Computed values

rubidium–tellurium neutral-atom pair in isolation, lowest-energy state found, with respect to the isolated atoms by scalar-relativistic LDA (remark: not checked against measurements) -> interatomic potential at 0.3 Å 11214.3 eV, interatomic potential at 0.35 Å 7679.3 eV, interatomic potential at 0.4 Å 5316.6 eV, interatomic potential at 0.45 Å 3770.9 eV, interatomic potential at 0.5 Å 2769.6 eV, interatomic potential at 0.6 Å 1606.0 eV
C (Fd-3m), intrinsic stacking fault on (111), under 2% compressive biaxial strain in the plane, repeated every 47 Å by HSE06 on r2SCAN geometries (remark: not checked against measurements; a shift away from the gap comes only from the repetition) -> calculated bandgap narrowing 0.006 eV, VBM shift relative to the perfect crystal 0.046 eV, CBM shift relative to the perfect crystal 0.039 eV
amorphous phase of In-Ga-Zn-O with 1:3:2 cation stoichiometry, Zn atom (bonded to 5 O; 3.53 Å from the defect) at an O vacancy (charge 0; the missing O was bonded to 2 Ga and 1 Zn; nearest metals Ga at 1.5 Å, Ga at 1.8 Å, Zn at 2.7 Å, Ga at 3.4 Å and Zn at 3.5 Å) by HSE06 on r2SCAN geometries (remark: such values missed their lab check; a learned potential made the glass) -> QCC C_Q for Zn-67 -9.2 MHz
As-site-doped GaAs (F-43m) with 8.1×10²⁰ Se atoms per cm³ (3.7% of that sublattice), periodic neutral impurities, r2SCAN lattice of the undoped host, spin-orbit coupling neglected by LAK on r2SCAN geometries (remark: not checked against measurements) -> position of the L conduction-band minimum relative to E_c before doping 0.272 eV, change from undoped to doped in the band-edge-referenced energy of the L conduction valley 0.076 eV
pristine ruthenium (0001) substrate, surface Ru atom (bonded to 9 Ru, and to Si of the adsorbate; level with the adsorbate-free surface's top heavy atom) beside reacted SiMeCl3 (split into CH3Cl2Si (on Ru) and Cl (on Ru)), surface concentration Γ = 0.99 nm⁻² by PBEsol ΔSCF on r2SCAN+rVV10 geometries (remark: its lab check passed, but had no case like this; other products may be lower) -> binding energy E_b of the ruthenium 3d5/2 level with respect to the Fermi energy after calibration to one experimental line 279.58 eV, Ru 3d5/2 CLS relative to the substrate component -0.41 eV
wurtzite-type AlN with scandium substituted on 4.17% of the cation sites, unstressed single-domain crystal, disorder represented by a single Al₄₆Sc₂N₄₈ quasirandom cell by r2SCAN+rVV10 -> piezoelectric modulus e33 1.60 C/m2, piezoelectric modulus e31 -0.62 C/m2, piezoelectric modulus e15 -0.31 C/m2, e31,f -1.12 C/m2
free-standing (-111) slab of monoclinic (P21/c) Hf₀.₅Zr₀.₅O₂ with 5 cation layers, Hf and Zr ordered on alternating planes, unpassivated by r2SCAN+rVV10 (remark: not checked against measurements) -> surface formation energy (mean of both faces) 1.43 J/m², energy above the bulk monoclinic (P21/c) polymorph 392.1 meV per cation, magnitude of the vacuum potential step across the slab 0.00 eV
freestanding (0001)-oriented film of wurtzite AlN (P63mc, 6 cation layers thick), 2×2 supercell, 2 NH₂⁻ adsorbed on the positive surface and as many H⁺ on the negative surface per 33 Å² cell by r2SCAN+rVV10 (remark: not checked against measurements) -> relaxation of the metal-layer spacing d_1,2 compared with the bulk crystal (first layer on the positive side of the polarization) -4.1 %, relaxation of the metal-layer spacing d_2,3 compared with the bulk crystal (first layer on the positive side of the polarization) -1.1 %, relaxation of the metal-layer spacing d_3,4 compared with the bulk crystal (first layer on the positive side of the polarization) -2.1 %, relaxation of the metal-layer spacing d_4,5 compared with the bulk crystal (first layer on the positive side of the polarization) -1.9 %, relaxation of the metal-layer spacing d_5,6 compared with the bulk crystal (first layer on the positive side of the polarization) -2.8 %